- wurtzite ZnO, Cu at the Zn position, q = +1, S = 1, approximate C1 symmetry: DD-PBE0 on HSE06 geometries net spin on all the Cu atoms 0.99 electrons, net spin on all the O atoms 0.96 electrons, net spin on all the Zn atoms 0.04 electrons